Calculated properties

1. copper aluminum ditelluride (CuAlTe2) (P-3m1), neutral antisite tellurium on the copper sublattice (TeCu), 36-atom host supercell: DFT-PBEsol density of states within about 0.4 eV of the Fermi energy 0.254 states/eV per atom
2. Zr3Ta3Al2C4 (zirconium tantalum aluminum carbide) (P-3m1): LAK density of states within about 0.4 eV of the Fermi energy 0.284 states/eV per atom